DFT results

TiFe2PbO6 (R3, rhombohedral) (constrained to the PbFe2SnO6 lattice) was studied in DFT (PBE), where its hole conductivity effective mass (directional harmonic mean) equals 1.781 mₑ and its largest single-site spin moment (m_max) equals 3.767 μB.

InSi2NbO8 (I-4m2, tetragonal) was studied in DFT (PBEsol), where its hole conductivity effective mass (directional harmonic mean) equals 2.422 mₑ.

Al3InP4 (R3m, rhombohedral) (-0.75% (10-10) biaxial strain) was studied in WC, where its hole conductivity effective mass (directional harmonic mean) equals 0.350 mₑ, its ΔE vs. the undeformed cell equals 1.181 meV/atom and its average of the two in-plane principal stresses (tension taken as positive) equals -1.164 GPa.

MoWS2Se2 (P-6m2, hexagonal) was studied in rev-vdW-DF2, where its hole conductivity effective mass (directional harmonic mean) equals 0.808 mₑ, its Voigt–Reuss–Hill shear modulus equals 39.14 GPa, its polycrystalline Young's modulus (Hill) equals 94.68 GPa, its c11 equals 209.1 GPa and its c12 equals 47.07 GPa.

SnCs2ClI5 (I4mm, tetragonal) was studied in r²SCAN+D3(BJ) (remark: doubtful), where its hole conductivity effective mass (directional harmonic mean) equals 0.980 mₑ.

Within DFT (PBE), a nanosheet of Mo2S3Se (in-plane εxx = εyy = +0.5%) is found to have a hole conductivity effective mass (directional harmonic mean) of 3.056 mₑ, a ΔE vs. the undeformed cell of 0.557 meV/atom and an avg. in-plane σ2D (tension > 0) of 0.761 N/m.

A-La2O3 (+1.5% (10-10) biaxial strain) was studied in WC, where its hole conductivity effective mass (directional harmonic mean) equals 1.466 mₑ.

Within DFT (PBEsol), SbTaO4 (Cmmm, orthorhombic) (remark: doubtful) is found to have a hole conductivity effective mass (directional harmonic mean) of 1.248 mₑ.